Computed values

H_i in ScNiB4 in Pbam, no. 55 was studied in r²SCAN, where its binding energy of a single interstitial H atom equals -1.10 eV, its relaxation volume of one H interstitial equals 2.2 Å^3 and its ΔM_tot of the cell on adding one H atom equals 0.00 Bohr magnetons.